DFT results

We ran r2SCAN+rVV10 on the band of the torsion of OH bonded to Si (the higher in wavenumber of 2 such; one mode per cell) at the reacting site after the step Hf-O-H* + InMe3 → Hf-O-InMe2* + CH4 (earlier: HfCl4 binds at O-H and loses Cl as HCl, then H2O replaces the grafted group's Cl with OH, releasing HCl (three times)) on hydroxylated α-cristobalite SiO2(101) (single silanols, 4.9 OH/nm²) (lateral cell size 1.6 nm²) (remark: such values missed their lab check in r2SCAN+rVV10; the product may have lower forms) and found that its harmonic vibrational wavenumber ν̃ is 921 cm⁻¹.